Calculated properties

- Q³ α-cristobalite SiO₂(101) surface (4.9 SiOH nm⁻²), band of the O-H stretch of weakly hydrogen-bonded OH bonded to Hf and Si (one mode per cell) at the reacting site after the step O-HfCl3* + iPrOH → O-HfCl2(OiPr)* + HCl (earlier: HfCl4 binds at O-H and loses Cl as HCl), cell area 1.6 nm²: r²SCAN+rVV10 (remark: not checked against measurements; the product may have lower forms) out-of-plane IR intensity per cell 0.2 km/mol
- otherwise H-covered Si(110), band of the Si-H stretch of SiH bonded to three Si (mixed with the Ge-H stretch of GeH3 bonded to Si; 3 modes per cell) at the reacting site after the step Ge2H6(g) → GeH3* + GeH3* (at two bonded surface atoms (bare Si and bare Ge)), 1.3 nm² cell: rev-vdW-DF2 (remark: not checked against measurements; the product may have lower forms) out-of-plane IR intensity per cell 12 km/mol